With DFT (PBEsol), we obtain for a (10-10)-oriented surface of AlCo5 (#189) (3.7 Å thin film) a γ_surf of 2.91 J m⁻².